We ran r2SCAN+rVV10 on CsTe₄Y (113) (P4/nmm) and found that its work function is 3.9 eV.

We ran r2SCAN+U on Fe₃MnO₈Zn₂ (C2/m) and found that its bulk modulus is 180 GPa.

When K₂Sr₈Te₉ (P2/m) is calculated with vdW-DF-cx, the density is 4.28 g cm⁻³ and the E_compound − E_competing phases is 58 meV atom⁻¹.

We ran r²SCAN on BaSi2O5 (P3121) and found that its total magnetic moment per atom is 0.0 μ_B/atom.

When OsSeTe (P2₁3) is calculated with r²SCAN, the formation energy from the elements is -0.2 eV per atom.

When B₂BeCSc₂ (101̄3) (P6̄m2) is calculated with r²SCAN, the surface energy σ is 2.3 J m⁻².

When C₄Ge₃Ti₂V₄ (P6̄m2) is calculated with r²SCAN, the mean atomic volume is 12 Å³/atom.

When CaSn₂Te₃ (Immm) is calculated with HSE06, the calculated direct band gap is 1.02 eV and the calculated electronic band gap Eg with SOC included is 0.80 eV.

We ran r²SCAN on Ir₂SnTe (111) (Pmmn) and found that its work function is 4.6 eV.

When BaGaO₂PtSr (P4/nmm) is calculated with r²SCAN, the total magnetic moment per atom is 0.0 μ_B/atom.

We ran r2SCAN+rVV10 on Rb3Rh9In3Sn8 (P-6m2) and found that its bulk modulus is 28 GPa.

When AlGaN₂ (P3m1) is calculated with r²SCAN, the formation energy from the elements is -1.1 eV per atom.

We ran r2SCAN+rVV10 on GaKTe₂ (I4/mcm) and found that its density is 4.80 g cm⁻³, its E_compound − E_competing phases is -54 meV atom⁻¹ and its E_coh is 3.08 eV per atom.

When LaCu16Zn8Ge7S31Br (Cm) is calculated with B3LYP, the calculated bandgap is 1.6 eV.

We ran G0W0@r2SCAN on Ga₂GeMgP₄ (Pmn2₁) (start: r²SCAN) and found that its minimum over k of Ec(k) − Ev(k) in r2SCAN-based G0W0 is 2.37 eV and its difference between the direct and fundamental band gaps (G0W0 from r2SCAN) is 0.11 eV.

When HoOPZn (R3̄m) is calculated with an optimally tuned hybrid (remark: 4f levels left out), the calculated bandgap is 2.0 eV.